pair of neutral Kr and Tl atoms in vacuum, head-on impact, CM-frame energies, lowest electronic state obtained / scalar-relativistic LDA (remark: not checked against measurements; lacks spin-orbit coupling, which matters here) / minimum interatomic separation R_min in a collision at 1 eV 2.432 Å / minimum interatomic separation R_min in a collision at 3 eV 2.169 Å / minimum interatomic separation R_min in a collision at 10 eV 1.843 Å / minimum interatomic separation R_min in a collision at 30 eV 1.541 Å / minimum interatomic separation R_min in a collision at 100 eV 1.224 Å
an isolated pair of neutral Cl and As atoms, lowest electronic state found, head-on collision, by centre-of-mass energy / scalar-relativistic Hartree-Fock (remark: not checked against measurements) / minimum interatomic separation R_min in a collision at 1 eV 1.745 Å / minimum interatomic separation R_min in a collision at 3 eV 1.657 Å / minimum interatomic separation R_min in a collision at 10 eV 1.489 Å / minimum interatomic separation R_min in a collision at 30 eV 1.278 Å / minimum interatomic separation R_min in a collision at 100 eV 1.000 Å / minimum interatomic separation R_min in a collision at 300 eV 0.737 Å
bare RuAl (110) substrate, reacted SiH(NMe2)3 (split into C6H18N3Si (on Ru) and H (on Ru)), at a coverage of 1.00/nm² / r2SCAN on r2SCAN+rVV10 geometries (remark: other products may be lower) / electron work function (EWF) with adsorbate 3.69 eV
the aqueous cleavage of the Ge-H bond of GeH(GeH3)2-H (a cluster model of germanium) by two HF, 3 further explicit waters, etchant at 1 mol/L, its parts already together, direct path with no adduct / LC-ωPBE-D3(BJ)/SMD//B3LYP-D4 (remark: this method missed its lab check; ωB97M-V's barriers for Ge and SiGe are far above those from measured etch rates) / Gibbs energy of activation at 25 °C taken as the largest increase from the reactants or any preceding minimum 143.2 kJ/mol / log10 k (Eyring, per bond, k in s⁻¹, 25 °C, 1 M preassociated etchant) -12.3
homogeneous gas-phase protolytic reaction between WF6 and N2H4 producing W(NH2NH)F5 and HF / ωB97X-D3(BJ) / activation entropy at 298 K and 1 bar relative to the separated reactants on the singlet surface -158.5 J/(mol K) / ΔE_ZPE (singlet TS minus separated reactants) 2.5 kJ/mol
gas-phase ion-pair formation e⁻ + AlMe2(CH2tBu) → AlMe(CH2tBu)⁺ + CH3⁻ + e⁻ / PBE0-D3(BJ)//ωB97X-D3(BJ) (remark: not checked against measurements) / reaction threshold energy from thermochemistry at 0 K 9.17 eV
non-crystalline SiO2 with 1 mol of OH per 6 mol of Si (simulation cell Si36O75H6), reaction Si-O + H2O → Si-OH + H-O of one molecule with one Si-O bond, a single typical 1.62 Å bond between the attacked Si (bound to 4 O) and the leaving O (bound to 2 Si, bond angle 142°) / PBE0-D3(BJ) on r2SCAN+rVV10 geometries (remark: the same calculation in r2SCAN+rVV10 missed its lab check on reaction energies; the glass is a bond-switching model) / energy change on reaction, starting from the free gas and the gas-free glass (negative when favoured) 0.15 eV
Rh [Fm-3m], free-standing 3.04 nm thick (100) film, 16 atomic layers, 300 K, current along [011] / PBEsol on rescaled r2SCAN geometries (remark: not checked against measurements) / width-normalised ballistic conductance for a chemical potential shift of -0.2 eV 69.3 G₀/nm / width-normalised ballistic conductance for a chemical potential shift of -0.1 eV 70.1 G₀/nm / width-normalised ballistic conductance for a chemical potential shift of +0.1 eV 71.7 G₀/nm / width-normalised ballistic conductance for a chemical potential shift of +0.2 eV 72.8 G₀/nm
amorphous InGaZnO4 (cooled at 270 K/ps), Ga atom (neighbours O at 1.88, 1.89, 1.93, 1.93 and 2.06 Å; nearest metal Zn at 2.96 Å; 2.49 Å from the defect) at interstitial H (charge +1; as a hydroxyl; nearest metals Ga at 2.3 Å, In at 2.5 Å, Ga at 2.5 Å, Zn at 2.6 Å and Ga at 2.7 Å) / r2SCAN ΔSCF (remark: not checked against measurements; a learned potential made the glass; without the cell's charged background, about 0.2 eV higher per unit of positive charge) / Ga 2p core-level binding energy shift relative to the Ga average in the defect-free film 0.02 eV
amorphous Si2N2O substrate exposing 1.7 NH2, 3.4 OH and 3.4 NH sites per square nanometer, reaction Mo(CO)6 → Mo(CO)5* + CO, 1.18 nm² slab cell, gas phase at 10 Pa / transition-state theory on optB88-vdW//r2SCAN+rVV10 (remark: r2SCAN+rVV10 missed its lab check on sticking probabilities; its edge-sharing tetrahedra may be unusually reactive; one patch of a glass that a learned potential made; the slab has a lower form) / Arrhenius activation energy at 250 °C, relative to the adsorbed state 1.15 eV / log10 of the surface reaction rate constant relative to the adsorbed state, k in s⁻¹, T = 250 °C 2.1 / decadic logarithm of the reverse reaction rate constant, k in s⁻¹, at 250 °C 8.7 / log10 of the probability of reaction per gas-surface collision at 250 °C -8.8
aqueous half-reaction [RuO3(OH)(H2O)] + e⁻ ⇌ [RuO3(OH)(H2O)]⁻ / r2SCAN-D4/SMD//B3LYP-D4 with no outer waters and a literature proton hydration energy (remark: the same calculation in ωB97M-V/SMD missed its lab check; the method's mean absolute error on like measurements is 0.26 V) / standard electrode potential vs SHE 0.89 V
hydroxylated α-cristobalite SiO2(101) (4.9 OH/nm², single silanols), etch step (*O)3SiF + HF(g) + MeOH(g) → (*O)2SiF2 + *OH + CH3OH(g) (HF breaking the Si-O back bond, with MeOH as the proton's relay), cell area 1.63 nm² / HSE06-D3(BJ)//r2SCAN+rVV10 with a ωB97M-V cluster correction (remark: r2SCAN+rVV10 missed its lab check on barriers) / E_act (adsorbed reactants → TS) 1.60 eV / relative TS energy (separated reactants = 0) 0.22 eV / E(TS) − E(adsorbed products) 0.64 eV
hydrogenated amorphous silicon carbonitride (a-SiCN:H, 39 at.% H, Si36N22C28H54 cell), reaction Si-CH3 + CH3OH → Si-OCH3 + CH4 of one molecule with one Si-CH3 bond, lowest among the bonds of this kind examined / rev-vdW-DF2 on r2SCAN+rVV10 geometries (remark: the same calculation in r2SCAN+rVV10 missed its lab check on reaction energies; the glass is a bond-switching model) / reaction energy (relative to the gas-phase molecule and pristine glass, by-product in the gas phase, negative if exothermic) -1.46 eV
pair of neutral B and Se atoms in vacuum, zero of energy at infinitely separated atoms, lowest electronic state obtained / scalar-relativistic r2SCAN (remark: not checked against measurements) / interaction energy at a separation of 0.1 Å 11781.3 eV / interaction energy at a separation of 0.125 Å 8149.4 eV / interaction energy at a separation of 0.15 Å 5880.7 eV / interaction energy at a separation of 0.2 Å 3349.9 eV / interaction energy at a separation of 0.25 Å 2105.6 eV / interaction energy at a separation of 0.3 Å 1430.3 eV
bare AlN (10-10) substrate, intact adsorbed PH3, at a coverage of 1.08/nm² / r2SCAN on r2SCAN+rVV10 geometries / adsorbate-induced vacuum level shift relative to the adsorbate-free surface -0.72 eV
amorphous In-Ga-O with In:Ga = 1:5, O atom (bonded to 2 Ga; to 3 Ga without the defect; 2.01 Å from the defect) at an O vacancy (charge +2; the missing O was bonded to 4 Ga; nearest metals Ga at 2.2 Å, Ga at 2.2 Å, Ga at 2.5 Å, Ga at 2.7 Å and Ga at 3.5 Å) / r²SCAN (remark: such values missed their lab check; a learned potential made the glass) / ¹⁷O quadrupole coupling C_Q (eQV_zz/h) 5.60 MHz / electric field gradient asymmetry parameter 0.85